Calculated properties

r2SCAN+U run on NaLiNi(PO4)F [P21/c] finished: site-resolved magnetic moment (Ni) = 1.73 Bohr magnetons, site-resolved magnetic moment (F) = 0.06 Bohr magnetons
r2SCAN+U run on RbLiNpBr6 [P-31c] finished: energy separation between the spin-up and spin-down valence band maxima = 0.19 eV, fully spin-polarised energy range at the bottom of the conduction band = 0.80 eV
r2SCAN run on TaMo3Ga2C2 [P3m1] finished: computed band gap in the presence of spin-orbit coupling = 0.00 eV
r2SCAN run on Sc4Ni2PtCu [R-3m] finished: formation enthalpy = -0.64 eV per atom
r2SCAN run on hexagonal Sc3As2Te [P63/mmc, no. 194] finished: shear modulus G = 56.3 GPa, Young's modulus of elasticity = 138 GPa, Poisson's ratio ν = 0.23, density = 5.18 g/cm^3, bulk modulus −V(∂P/∂V) = 83.8 GPa, universal anisotropy index (5G_V/G_R + K_V/K_R − 6) = 0.14
r2SCAN run on monoclinic CsTi2(PO3F)2(PO4)F2 [P2/c, no. 13] finished: n-type DOS effective mass = 7.4 m_0, effective density of states in the conduction band at 300 K = 5e+20 per cm³, CB1–CB2 separation = 0.00 eV, effective mass of holes = 4.1 m_0, density-of-states mass m_d* for holes = 5.5 m_0, effective density of states at the valence band edge at 300 K = 3.2e+20 per cm³
r2SCAN run on orthorhombic Re3B [Cmcm, no. 63] (remark: elastically unstable) finished: C11 = 619 GPa, C12 = 280 GPa, C13 = 278 GPa, C22 = 620 GPa, C23 = 292 GPa, C33 = 595 GPa
r2SCAN shifted to the HSE06 gap run on monoclinic AcP5 [P21/m, no. 11] finished: 589 nm index of refraction with vibration direction approximately normal to (100) = 3.45, RI at 589 nm (4° from the c axis) = 3.68, refractive index n_b at 589 nm = 3.64